First-principles data

According to harmonic transition-state theory on rev-vdW-DF2, Ta(CH<sub>3</sub>)* + H* → Ta* + CH<sub>4</sub>* on the silicon-terminated (10-12) surface of TaSi<sub>2</sub> (remark: this method missed its lab check on barriers; the saddle is only one stage's, and another may be higher; DFT didn't follow the whole path) has a log10 of the forward reaction rate per site in s⁻¹ at unit coverages and 200 °C of 2.6, a log10 of the forward reaction rate per site in s⁻¹ at unit coverages and 300 °C of 4.4, a log10 of the forward reaction rate per site in s⁻¹ at unit coverages and 400 °C of 5.7 and a log10 of the site-normalized backward rate constant in s⁻¹ at unit coverages, 300 °C of 9.2.

According to harmonic transition-state theory on optB88-vdW//rev-vdW-DF2, the loss of one F atom from adsorbed AlH<sub>2</sub>F to the Al/Co-terminated CoAl(110) surface, leaving AlH<sub>2</sub>* and F* (remark: the same calculation in rev-vdW-DF2 missed its lab check on barriers) has a log10(k<sub>f</sub>/s⁻¹) at 200 °C of -1.4, a log10(k<sub>f</sub>/s⁻¹) at 300 °C of 0.9, a log10(k<sub>f</sub>/s⁻¹) at 400 °C of 2.6, a log10 of the site-normalized backward rate constant in s⁻¹ at unit coverages, 300 °C of 12.4 and a log10 of the reaction probability per gas-surface collision at 300 °C of 0.0.

According to harmonic transition-state theory on RPBE//rev-vdW-DF2, the reaction SiH3OC(CH3)(CHC(CH3)(O))* → acac* + SiH3* on Cu(111) (acac: acetylacetonate) (remark: a lower, chelated state may have been missed; it probably has a faster way to split; the reactant is unbound in this method, so this means little) has a log10(k<sub>f</sub>/s⁻¹) at 200 °C of 6.3, a log10(k<sub>f</sub>/s⁻¹) at 300 °C of 7.4 and a log10(k<sub>f</sub>/s⁻¹) at 400 °C of 8.2.

At the harmonic transition-state theory on rev-vdW-DF2 level, C<sub>2</sub>H<sub>4</sub>* dissociation to 2 CH<sub>2</sub>* on the Al/Ni termination of NiAl(110) (remark: this method missed its lab check on barriers) shows a log10(k<sub>f</sub>/s⁻¹) at 200 °C of -0.4, a log10(k<sub>f</sub>/s⁻¹) at 300 °C of 1.8, a log10(k<sub>f</sub>/s⁻¹) at 400 °C of 3.4, a log10 of the site-normalized backward rate constant in s⁻¹ at unit coverages, 300 °C of 10.1 and a log10 of the reaction probability per gas-surface collision at 300 °C of -10.3.

According to harmonic transition-state theory on RPBE//rev-vdW-DF2, Rh(CH<sub>3</sub>C(O)CHC(CH<sub>2</sub>)O)(CO)<sub>2</sub>* → Rh(CO)<sub>2</sub>* + CH<sub>3</sub>C(O)CHC(CH<sub>2</sub>)O* on Rh(111) (remark: DFT didn't follow the whole path) has a log10(k<sub>f</sub>/s⁻¹) at 200 °C of 4.5, a log10(k<sub>f</sub>/s⁻¹) at 300 °C of 6.1, a log10(k<sub>f</sub>/s⁻¹) at 400 °C of 7.3 and a log10 of the site-normalized backward rate constant in s⁻¹ at unit coverages, 300 °C of 9.9.

At the harmonic transition-state theory on r2SCAN+rVV10//rev-vdW-DF2 level, the step in which adsorbed BH<sub>3</sub> and adsorbed F react to give adsorbed BH<sub>2</sub> and adsorbed HF on Ir(211) (remark: the same calculation in rev-vdW-DF2 missed its lab check on barriers; an earlier saddle may be higher) shows a log10 of the forward reaction rate per site in s⁻¹ at unit coverages and 200 °C of 6.0, a log10 of the forward reaction rate per site in s⁻¹ at unit coverages and 300 °C of 7.3, a log10 of the forward reaction rate per site in s⁻¹ at unit coverages and 400 °C of 8.3 and a log10 of the site-normalized backward rate constant in s⁻¹ at unit coverages, 300 °C of 7.4.

At the harmonic transition-state theory on RPBE//rev-vdW-DF2 level, SiBr<sub>2</sub>N(CH<sub>3</sub>)<sub>2</sub>* dissociation into N(CH<sub>3</sub>)<sub>2</sub>* + SiBr<sub>2</sub>* on the silicon-terminated (210) surface of TiSi (b < c < a setting) shows a log10(k<sub>f</sub>/s⁻¹) at 200 °C of 4.0, a log10(k<sub>f</sub>/s⁻¹) at 300 °C of 5.4, a log10(k<sub>f</sub>/s⁻¹) at 400 °C of 6.4 and a log10 of the site-normalized backward rate constant in s⁻¹ at unit coverages, 300 °C of 9.8.

According to harmonic transition-state theory on RPBE//rev-vdW-DF2, the reaction Ru(CH2CHCH2)(cod)* → Ru(CH2CHCH2)* + cod* on Ru(0001) (cod: 1,5-cyclooctadiene) (remark: only an estimate, as no saddle converged) has a log10(k<sub>f</sub>/s⁻¹) at 200 °C of 2.0, a log10(k<sub>f</sub>/s⁻¹) at 300 °C of 4.3, a log10(k<sub>f</sub>/s⁻¹) at 400 °C of 6.0 and a log10 of the site-normalized backward rate constant in s⁻¹ at unit coverages, 300 °C of 0.8.

According to harmonic transition-state theory on rev-vdW-DF2, the step in which adsorbed W(CH<sub>3</sub>)<sub>2</sub> and adsorbed O react to give adsorbed W(CH<sub>2</sub>)(CH<sub>3</sub>) and adsorbed OH on W(110) (remark: this method missed its lab check on barriers) has a log10 of the forward reaction rate per site in s⁻¹ at unit coverages and 200 °C of -0.3, a log10 of the forward reaction rate per site in s⁻¹ at unit coverages and 300 °C of 2.0, a log10 of the forward reaction rate per site in s⁻¹ at unit coverages and 400 °C of 3.7 and a log10 of the site-normalized backward rate constant in s⁻¹ at unit coverages, 300 °C of 11.1.

According to harmonic transition-state theory on optB88-vdW//rev-vdW-DF2, the NiSi(111) surface step SiCH2CHCH2(a) → CH2CHCH2(a) + Si(a) (Ni/Si-terminated face) (remark: the same calculation in rev-vdW-DF2 missed its lab check on barriers; a pose that displaces a surface atom is lower) has a log10(k<sub>f</sub>/s⁻¹) at 200 °C of 12.0, a log10(k<sub>f</sub>/s⁻¹) at 300 °C of 12.4 and a log10(k<sub>f</sub>/s⁻¹) at 400 °C of 12.7.

According to harmonic transition-state theory on optB88-vdW//rev-vdW-DF2, the reaction CN* → C* + N* on Co/Si-terminated CoSi(100) (remark: the same calculation in rev-vdW-DF2 missed its lab check on barriers) has a log10(k<sub>f</sub>/s⁻¹) at 200 °C of -11.9, a log10(k<sub>f</sub>/s⁻¹) at 300 °C of -7.6 and a log10(k<sub>f</sub>/s⁻¹) at 400 °C of -4.6.

At the harmonic transition-state theory on optB88-vdW//rev-vdW-DF2 level, the reaction Ti(C2H5)(CH3)Cl2* → Ti(CH3)Cl2* + C2H5* on Al-terminated γ-TiAl(110) (remark: the same calculation in rev-vdW-DF2 missed its lab check on barriers) shows a log10(k<sub>f</sub>/s⁻¹) at 200 °C of 6.5, a log10(k<sub>f</sub>/s⁻¹) at 300 °C of 7.8, a log10(k<sub>f</sub>/s⁻¹) at 400 °C of 8.7 and a log10 of the site-normalized backward rate constant in s⁻¹ at unit coverages, 300 °C of 9.0.

At the harmonic transition-state theory on r2SCAN+rVV10//rev-vdW-DF2 level, the reaction Al(N(CH3)2)3* + RhCl(PF3)2* → Al(N(CH3)2)3Cl* + Rh(PF3)2* on Al/Rh-terminated RhAl(110) (remark: the same calculation in rev-vdW-DF2 missed its lab check on barriers; the saddle is only one stage's, and another may be higher; a much lower path may exist; DFT didn't follow the whole path) shows a log10 of the forward reaction rate per site in s⁻¹ at unit coverages and 200 °C of -12.1, a log10 of the forward reaction rate per site in s⁻¹ at unit coverages and 300 °C of -8.0, a log10 of the forward reaction rate per site in s⁻¹ at unit coverages and 400 °C of -5.1 and a log10 of the site-normalized backward rate constant in s⁻¹ at unit coverages, 300 °C of -12.6.

At the harmonic transition-state theory on RPBE//rev-vdW-DF2 level, the reaction Ni(iPr-dad)* → Ni(CH3CH(CH3)NCHCHNC(CH3)CH3)* + H* on Ni(111) (iPr-dad: 1,4-diisopropyl-1,4-diazabutadiene) shows a log10(k<sub>f</sub>/s⁻¹) at 200 °C of 5.9, a log10(k<sub>f</sub>/s⁻¹) at 300 °C of 7.1, a log10(k<sub>f</sub>/s⁻¹) at 400 °C of 8.0 and a log10 of the site-normalized backward rate constant in s⁻¹ at unit coverages, 300 °C of 6.1.

At the harmonic transition-state theory on r2SCAN+rVV10//rev-vdW-DF2 level, CH<sub>2</sub>NH<sub>2</sub>(a) → CH<sub>2</sub>(a) + NH<sub>2</sub>(a) on the molybdenum (110) surface (remark: the same calculation in rev-vdW-DF2 missed its lab check on barriers) shows a log10(k<sub>f</sub>/s⁻¹) at 200 °C of 5.1, a log10(k<sub>f</sub>/s⁻¹) at 300 °C of 6.5, a log10(k<sub>f</sub>/s⁻¹) at 400 °C of 7.6 and a log10 of the site-normalized backward rate constant in s⁻¹ at unit coverages, 300 °C of -4.3.

According to harmonic transition-state theory on optB88-vdW//rev-vdW-DF2, Br–H bond cleavage (HBr* → Br* + H*) on the Si termination of hexagonal MoSi<sub>2</sub>(10-11) (remark: the same calculation in rev-vdW-DF2 missed its lab check on barriers) has a log10(k<sub>f</sub>/s⁻¹) at 200 °C of 11.3, a log10(k<sub>f</sub>/s⁻¹) at 300 °C of 11.3, a log10(k<sub>f</sub>/s⁻¹) at 400 °C of 11.4 and a log10 of the reaction probability per gas-surface collision at 300 °C of -0.5.

At the harmonic transition-state theory on RPBE//rev-vdW-DF2 level, the reaction CH<sub>2</sub>C(CH<sub>2</sub>)N* → CH<sub>2</sub>CN* + CH<sub>2</sub>* on Ni-terminated δ-Ni<sub>2</sub>Si(100) (axes b < a < c) shows a log10(k<sub>f</sub>/s⁻¹) at 200 °C of -1.0, a log10(k<sub>f</sub>/s⁻¹) at 300 °C of 1.5, a log10(k<sub>f</sub>/s⁻¹) at 400 °C of 3.2 and a log10 of the site-normalized backward rate constant in s⁻¹ at unit coverages, 300 °C of 1.3.

At the harmonic transition-state theory on r2SCAN+rVV10//rev-vdW-DF2 level, *CH<sub>2</sub>C(O)CHC(CH)O → *CH<sub>2</sub>C(O)CHC(C)O + *H over Co(0001) (remark: the same calculation in rev-vdW-DF2 missed its lab check on barriers; its magnetic state may differ from rev-vdW-DF2's) shows a log10(k<sub>f</sub>/s⁻¹) at 200 °C of 5.8, a log10(k<sub>f</sub>/s⁻¹) at 300 °C of 7.1, a log10(k<sub>f</sub>/s⁻¹) at 400 °C of 8.0 and a log10 of the site-normalized backward rate constant in s⁻¹ at unit coverages, 300 °C of 8.7.

According to harmonic transition-state theory on rev-vdW-DF2, the reaction CH3Cl* → CH3* + Cl* on Si-terminated ZrSi2(021) (axes c < a < b) (remark: this method missed its lab check on barriers) has a log10(k<sub>f</sub>/s⁻¹) at 200 °C of 9.4, a log10(k<sub>f</sub>/s⁻¹) at 300 °C of 10.2, a log10(k<sub>f</sub>/s⁻¹) at 400 °C of 10.8, a log10 of the site-normalized backward rate constant in s⁻¹ at unit coverages, 300 °C of -10.5 and a log10 of the reaction probability per gas-surface collision at 300 °C of -1.5.

According to harmonic transition-state theory on optB88-vdW//rev-vdW-DF2, CH<sub>3</sub>NC(CH<sub>3</sub>)NCH* → CH<sub>3</sub>NC(CH<sub>3</sub>)N* + CH* on Al-terminated RuAl(100) (remark: the same calculation in rev-vdW-DF2 missed its lab check on barriers) has a log10(k<sub>f</sub>/s⁻¹) at 200 °C of 3.8, a log10(k<sub>f</sub>/s⁻¹) at 300 °C of 5.5 and a log10(k<sub>f</sub>/s⁻¹) at 400 °C of 6.7.

At the harmonic transition-state theory on RPBE//rev-vdW-DF2 level, CHCNC(a) → CHC(a) + CN(a), IrAl(110), Al/Ir termination shows a log10(k<sub>f</sub>/s⁻¹) at 200 °C of 11.0, a log10(k<sub>f</sub>/s⁻¹) at 300 °C of 11.5, a log10(k<sub>f</sub>/s⁻¹) at 400 °C of 11.8 and a log10 of the site-normalized backward rate constant in s⁻¹ at unit coverages, 300 °C of 6.9.

According to harmonic transition-state theory on r2SCAN+rVV10//rev-vdW-DF2, the reaction SiBrI2* → SiBrI* + I* on Si-terminated Mo3Si(110) (remark: the same calculation in rev-vdW-DF2 missed its lab check on barriers) has a log10(k<sub>f</sub>/s⁻¹) at 200 °C of 10.7, a log10(k<sub>f</sub>/s⁻¹) at 300 °C of 11.0, a log10(k<sub>f</sub>/s⁻¹) at 400 °C of 11.3 and a log10 of the site-normalized backward rate constant in s⁻¹ at unit coverages, 300 °C of 11.0.

According to harmonic transition-state theory on r2SCAN+rVV10//rev-vdW-DF2, the splitting of surface-bound SiCl<sub>3</sub>I into adsorbed SiCl<sub>3</sub> and one iodine adatom on the silicon-terminated (111) face of C54-structure TiSi<sub>2</sub> precovered with 8.8 extra silicon atoms per square nanometer (1.36 nm² cell) (remark: the same calculation in rev-vdW-DF2 missed its lab check on clean surfaces' barriers) has a log10(k<sub>f</sub>/s⁻¹) at 200 °C of 7.0, a log10(k<sub>f</sub>/s⁻¹) at 300 °C of 8.0, a log10(k<sub>f</sub>/s⁻¹) at 400 °C of 8.6, a log10 of the site-normalized backward rate constant in s⁻¹ at unit coverages, 300 °C of 0.0 and a log10 of the reaction probability per gas-surface collision at 300 °C of -4.9.

At the harmonic transition-state theory on rev-vdW-DF2 level, Si* + WF<sub>6</sub>* → SiF* + WF<sub>5</sub>* on Si-terminated tetragonal WSi<sub>2</sub>(112) (remark: this method missed its lab check on barriers; DFT didn't follow the whole path) shows a log10 of the forward reaction rate per site in s⁻¹ at unit coverages and 200 °C of 1.6, a log10 of the forward reaction rate per site in s⁻¹ at unit coverages and 300 °C of 3.5 and a log10 of the forward reaction rate per site in s⁻¹ at unit coverages and 400 °C of 4.8.

According to harmonic transition-state theory on r2SCAN+rVV10//rev-vdW-DF2, the surface reaction Ta(NH)Cl(a) → TaNCl(a) + H(a) on the N termination of ε-TaN(10-11) (remark: the same calculation in rev-vdW-DF2 missed its lab check on barriers) has a log10(k<sub>f</sub>/s⁻¹) at 200 °C of 5.3, a log10(k<sub>f</sub>/s⁻¹) at 300 °C of 6.6, a log10(k<sub>f</sub>/s⁻¹) at 400 °C of 7.6 and a log10 of the site-normalized backward rate constant in s⁻¹ at unit coverages, 300 °C of -0.1.

At the harmonic transition-state theory on optB88-vdW//rev-vdW-DF2 level, CH<sub>2</sub>OH* → HCHO* + H* on the Si-terminated CoSi<sub>2</sub>(111) surface (remark: the same calculation in rev-vdW-DF2 missed its lab check on barriers) shows a log10(k<sub>f</sub>/s⁻¹) at 200 °C of 4.5, a log10(k<sub>f</sub>/s⁻¹) at 300 °C of 5.9, a log10(k<sub>f</sub>/s⁻¹) at 400 °C of 6.8 and a log10 of the site-normalized backward rate constant in s⁻¹ at unit coverages, 300 °C of 2.8.

According to harmonic transition-state theory on optB88-vdW//rev-vdW-DF2, the dissociation step cyclo[C(CH<sub>3</sub>)(SiCl<sub>2</sub>)CHCHCHCH]_ads → CpMe_ads + SiCl<sub>2</sub>_ads on the PtSi(011) slab terminated by Si (bulk cell axes b < a < c) (remark: the same calculation in rev-vdW-DF2 missed its lab check on barriers; a much lower path may exist) has a log10(k<sub>f</sub>/s⁻¹) at 200 °C of -0.9, a log10(k<sub>f</sub>/s⁻¹) at 300 °C of 1.8, a log10(k<sub>f</sub>/s⁻¹) at 400 °C of 3.7 and a log10 of the site-normalized backward rate constant in s⁻¹ at unit coverages, 300 °C of 4.5.

At the harmonic transition-state theory on RPBE//rev-vdW-DF2 level, the reaction of adsorbed TiF<sub>4</sub> with adsorbed Al to form adsorbed TiF<sub>3</sub> and adsorbed AlF on the Al-terminated (110) facet of Al<sub>3</sub>Ti (remark: the saddle is only one stage's, and another may be higher; DFT didn't follow the whole path) shows a log10 of the forward reaction rate per site in s⁻¹ at unit coverages and 200 °C of 3.7, a log10 of the forward reaction rate per site in s⁻¹ at unit coverages and 300 °C of 5.4, a log10 of the forward reaction rate per site in s⁻¹ at unit coverages and 400 °C of 6.5 and a log10 of the site-normalized backward rate constant in s⁻¹ at unit coverages, 300 °C of 7.5.

At the harmonic transition-state theory on rev-vdW-DF2 level, CH<sub>2</sub>CHCC(ad) → CHCHCC(ad) + H(ad) on β-Mo<sub>2</sub>N(001) (Mo/N-terminated) (remark: this method missed its lab check on barriers; the program warned about an electronic state) shows a log10(k<sub>f</sub>/s⁻¹) at 200 °C of 8.5, a log10(k<sub>f</sub>/s⁻¹) at 300 °C of 9.3 and a log10(k<sub>f</sub>/s⁻¹) at 400 °C of 9.8.

According to harmonic transition-state theory on RPBE//rev-vdW-DF2, the reaction Me-amd* → CH3CNCH3* + CH3N* on Al/Sc-terminated Al3Sc(111) (Me-amd: N,N'-dimethylacetamidinate) has a log10(k<sub>f</sub>/s⁻¹) at 200 °C of 9.2, a log10(k<sub>f</sub>/s⁻¹) at 300 °C of 9.8, a log10(k<sub>f</sub>/s⁻¹) at 400 °C of 10.2 and a log10 of the site-normalized backward rate constant in s⁻¹ at unit coverages, 300 °C of 0.2.

At the harmonic transition-state theory on RPBE//rev-vdW-DF2 level, CH<sub>3</sub>CHCH_ads → CH<sub>2</sub>CHCH_ads + H_ads on aluminum-terminated theta-phase CuAl<sub>2</sub>(001) shows a log10(k<sub>f</sub>/s⁻¹) at 200 °C of 0.7, a log10(k<sub>f</sub>/s⁻¹) at 300 °C of 2.8, a log10(k<sub>f</sub>/s⁻¹) at 400 °C of 4.4 and a log10 of the site-normalized backward rate constant in s⁻¹ at unit coverages, 300 °C of 6.7.